Computed values

| Crystal | Symmetry | System | Functional | Remark | Result |
|---|---|---|---|---|---|
| LiSrPd | P4/nmm | - | r²SCAN | - | interband ε_2 at 0.5 eV 29; interband ε_2 at 0.75 eV 20; interband ε_2 at 1 eV 23; interband ε_2 at 1.25 eV 16; interband ε_2 at 1.5 eV 15; interband ε_2 at 2 eV 9.9 |
| NaNb₃Te₄O₁₆ | P2₁/m | - | r²SCAN | - | m*_DOS (electrons) 4.7 m0; N_C (300 K) 2.6e+20 cm⁻³; energy separation to the next conduction band 0.26 eV; m_h 3.4 m0; DOS effective mass m*_DOS (holes) 3.3 m0; hole effective density of states (Nv) at room temperature 1.5e+20 cm⁻³ |
| Zr5Sn3Se | P63/mcm | 119Sn Mössbauer spectrum | r²SCAN | - | chemical isomer shift of tin relative to SnO₂ or CaSnO₃ 1.69 mm/s; electric quadrupole splitting at the tin nucleus -1.04 mm/s; main component V_zz of the EFG tensor at Sn 12.1 ×10²¹ V/m²; asymmetry parameter η of the Sn EFG tensor 0.52 |
| MgTi2MnIr2Ga2 | P-4m2 | - | r²SCAN | - | V/N 14.7 Å^3/atom |
| spinel CdAl₂Se₄ | - | - | r²SCAN | - | average Cd Bader charge 0.81 e; average Al Bader charge 2.23 e; average Se Bader charge -1.32 e |
| Ca₆BiO₈ | Fm3̄m | - | r²SCAN | - | Ca 3d PDOS at E_F (states/eV/Ca atom) 0.032; Bi 6s PDOS at E_F (states/eV/Bi atom) 0.81; Bi 6p PDOS at E_F (states/eV/Bi atom) 0.002; O 2p PDOS at E_F (states/eV/O atom) 0.25 |
| MgAg12Al6 | R-3 | - | r²SCAN | - | n(Ag 4d) per atom summed over filled states 9.8; occupied Ag 4d band centre relative to E_F -5.62 eV; n(Al 3p) per atom summed over filled states 2.6; occupied Al 3p band centre relative to E_F -3.87 eV |
| Ti₂TaAl₃ | Cmmm | - | r²SCAN | - | ρλ along the worst axis 12.2 ×10⁻¹⁶ Ω m² |
| SrCaZn2Ga2 | P-3m1 | - | r²SCAN | metallic, and in good metals electrons carry most of the heat | K/G 1.26; v_l 4.53 km/s; sound velocity v_T (shear mode) 2.81 km/s; average sound speed v_avg 3.10 km/s; θ_D 327 K; minimum lattice contribution to the thermal conductivity 0.71 W/m·K |
| ZnBeTe₂ | Cm | - | r²SCAN+rVV10 | - | m*_DOS (electrons) 1.2 m0; N_C (300 K) 3.2e+19 cm⁻³; energy separation to the next conduction band 0.14 eV; m_h 0.55 m0; DOS effective mass m*_DOS (holes) 0.67 m0; hole effective density of states (Nv) at room temperature 1.4e+19 cm⁻³ |
| Na₂Pb₃ThSe₆ | C2/m | - | r²SCAN+rVV10 | - | n(Pb 6s) per atom summed over filled states 2.0; lead 6s band centre (filled states only, valence band top at zero) -7.05 eV; n(Pb 6p) per atom summed over filled states 1.5; n(Th 6d) per atom summed over filled states 2.3; n(Th 5f) per atom summed over filled states 0.6; thorium 5f band centre (filled states only, valence band top at zero) -1.35 eV |
| Fr2CeF6 | P-3m1 | - | r²SCAN+U | - | average Fr Bader charge 0.95 e; average Ce Bader charge 2.62 e; average F Bader charge -0.75 e |
| Mg₃Ag₂Al | P4/mmm | - | r²SCAN | - | spectral reflectance R(λ) at 450 nm 83 %; spectral reflectance R(λ) at 550 nm 85 %; spectral reflectance R(λ) at 633 nm 85 %; spectral reflectance R(λ) at 650 nm 84 % |
| Po2Se3S | C2/m | - | r²SCAN+rVV10 | - | energy above the hull (EAH) 0.0 meV per atom; cohesive energy of the solid 2.79 eV per atom; crystallographic density D_x 6.54 g/cm³; formation energy E_f calculated with spin–orbit coupling (SOC) 0.006 eV per atom |
| Ba₂OsOF₆ | Cc | - | r²SCAN shifted to the HSE06 gap | - | n_∞ 2.17; optical permittivity ε_opt 4.71; birefringence in the long-wavelength limit 1.349; Δn at 589 nm 2.790; absorption threshold for vertical transitions at α = 1 μm⁻¹ 2.45 eV; calculated absorption onset relative to the band gap 0.01 eV |
| ZrCo₄Au | F4̄3m | - | r²SCAN | - | main component V_zz of the EFG tensor at Zr 0.00 ×10²¹ V/m²; main component V_zz of the EFG tensor at Co -3.43 ×10²¹ V/m²; asymmetry parameter η of the Co EFG tensor 0.00; absolute value of eQV_zz/h at the cobalt nucleus 34.9 MHz; maximum cobalt nuclear quadrupole resonance (NQR) frequency 7.47 MHz; main component V_zz of the EFG tensor at Au 0.00 ×10²¹ V/m² |